First-principles data

Ba2Nb5O9 (P4/mmm), Se substituting for O (site 1 of 4), 1 in 18 by r2SCAN → near-Fermi-level density of states (DOS, window half-width ≈ 0.4 eV) 0.245 states/eV per atom
Pd2Sn (Pnma), (0 1 0)-oriented surface, 6.5 Å thick film by r2SCAN → work function φ 4.61 eV
15R-SiC, Se incorporated on the Si sublattice (SeSi) (site 3 of 5), 1 in every 35 substituted by SevenNet-0+D3(BJ) (machine-learned potential) → substitution energy 3.55 eV
CoAgAl2 (I-4m2), (1 0 0)-oriented surface, 9.1 Å thick film by HSE06 (remark: doubtful) → near-Fermi-level density of states (DOS, window half-width ≈ 0.2 eV) 0.386 states/eV per atom
Cs2Te3 (Cmc21), (110) surface, 13.7 Å film by r2SCAN → E_surf 0.15 J/m^2
L21 ZrRu2Sn, Al incorporated on the Sn sublattice (AlSn), 1 in every 8 substituted by PBEsol → near-Fermi-level density of states (DOS, window half-width ≈ 0.4 eV) 0.327 states/eV per atom
La2PdGe2 (C2/m), (0 1 0)-oriented surface, 8.8 Å thick film by r2SCAN → work function φ 3.10 eV
RuCoGaGe (F-43m), (1 1 0)-oriented surface, 8.3 Å thick film by HSE06 → work function φ 4.88 eV
ordered Sn0.25Ge0.75Se0.875Te0.125 (Cm), Al incorporated on the Ge sublattice (AlGe) (site 1 of 5), 1 in every 12 substituted by rVV10 → total magnetization of the cell 1 Bohr magnetons, largest on-site spin moment 0.197 Bohr magnetons
Ca5Sn2Sb (Fmmm), Pb substituting for Sn, 1 in 8 by PBEsol → substitution energy 0.37 eV
Mn2AgAl3 (P4/mmm) by LDA → near-Fermi-level density of states (DOS, window half-width ≈ 0.2 eV) 0.418 states/eV per atom, electron spin polarization in an energy window around EF -25.09 %, largest on-site spin moment 2.595 Bohr magnetons
MnFe2Ni (P-6m2), (11-20)-oriented surface, 3.7 Å thick film by PBEsol → computed bandgap 0.00 eV
LaNi2Al3 (P6/mmm), neutral Al monovacancy (VAl), supercell of 36 atoms by r2SCAN → near-Fermi-level density of states (DOS, window half-width ≈ 0.4 eV) 0.637 states/eV per atom
ordered PtS0.75Se0.75Te0.5 (P1), As incorporated on the Te sublattice (AsTe) (site 1 of 2), 1 in every 4 substituted by HSE06+D3(BJ) → near-Fermi-level density of states (DOS, window half-width ≈ 0.4 eV) 0.173 states/eV per atom
Rh2O3(II), (0 1 0)-oriented surface, 7.7 Å thick film by PBEsol → work function φ 5.58 eV
IrNi5 (C2/m) by PBEsol → near-Fermi-level density of states (DOS, window half-width ≈ 0.4 eV) 1.614 states/eV per atom, electron spin polarization in an energy window around EF -25.71 %, largest on-site spin moment 0.568 Bohr magnetons